DFT results

Calculations on a substitutional arsenic impurity at the silicon site (site 9 of 9) in ordered Ge0.4375Si0.5625 (Cm) (1 of 27 replaced) with DFT (r2SCAN) (remark: doubtful: the k-mesh, or the interpolation on it, may be too coarse) yield a lattice constant a of 13.00 angstrom, a lattice constant b of 3.935 angstrom and a c of 13.50 angstrom.
With PBEsol+DMFT, we obtain for a neutral oxygen vacancy (next to 3 Cu and 1 Mg) in MgCu2O4 (Imma) (periodic cell with 28 atoms) a maximum PM-phase persistent d-shell moment of 0.836 μB and a largest instantaneous d-shell magnetic moment of 1.007 μB.
Calculations on ordered Hg0.2Zn0.4Cd0.4S0.2Te0.8 (C2) with hybrid DFT (HSE06) (remark: doubtful: it includes the strain energy of another functional's geometry) yield a mixing energy relative to HgZn4STe4 and HgCd4STe4 in the I-4 structure of 3.803 meV atom⁻¹.
Calculations on Nb3VGa2C2 (P3m1) with DFT (PBEsol) yield a volume per atom of 13.6 Å^3/atom.
Calculations on HfTi3MoIr3 (C2/c) with DFT (r2SCAN) yield an E_f of -0.87 eV atom⁻¹.
Calculations on Zr5InPb3 (P63/mcm) with DFT-LDA yield a density of states within about 0.4 eV of the Fermi energy of 0.715 states/eV per atom.
Calculations on a substitutional iron impurity at the vanadium site in tavorite-type VPO4F (1 of 4 replaced) with hybrid DFT (HSE06) yield a calculated energy of the lowest unoccupied state relative to the highest occupied state of 1.344 eV, a net spin magnetisation per cell of 7 μB and a largest single-site spin moment (m_max) of 4.308 μB.
Calculations on a (001)-oriented Na3BrI2 surface (Immm) (t_film = 13.3 Å) with HSEsol yield an E_vac − E_CBM of 2.39 eV.
Calculations on Ta5TiIn2 (I4/mmm) with DFT (r2SCAN) yield a density of states within about 0.4 eV of the Fermi energy of 0.692 states/eV per atom and a mixing energy relative to Ti3In and Ta3In in the P4/mmm structure of 59.65 meV atom⁻¹.
Calculations on H substituting for O (next to 2 Si) in K2NiF4-type Ca2SiO4 (I4/mmm) (1 in 20) with r2SCAN+rVV10 yield a substitution energy of 7.11 eV.
With HISS, we obtain for a (010)-oriented GdTaO4 surface (P2/c) (t_film = 5.5 Å) a largest single-site spin moment (m_max) of 6.915 μB.
Calculations on RhCo3Ni2 (P3m1) with DFT (PBEsol) (remark: without LO-TO splitting) yield an ω_max(Γ) of 299 cm⁻¹.
With MACE-MPA-0 (machine-learned potential), we obtain for a (001)-oriented Ba2ScO4 surface (I4/mmm) (t_film = 13.2 Å) a surface energy γ of 0.37 J/m2.
Calculations on the (11-20) surface of BaPt (P63/mmc) (5.0 Å film) with hybrid DFT (HSE06) (remark: doubtful: it includes the strain energy of another functional's geometry) yield a surface energy γ of 0.48 J/m2.
With DFT (PBEsol), we obtain for V4Rh (C2/m) a density of states within about 0.2 eV of the Fermi energy of 0.838 states/eV per atom, a shear modulus (VRH average) of 87.16 GPa, an E_VRH of 231.7 GPa, a ν (Hill average) of 0.329, a polycrystalline P-wave velocity of 6.599 km s⁻¹ and a polycrystalline shear wave velocity of 3.331 km s⁻¹.
Calculations on Zr5NbFe3Zn3 (Cmm2) with SevenNet-0 (machine-learned potential) yield a bulk modulus K of 142 GPa.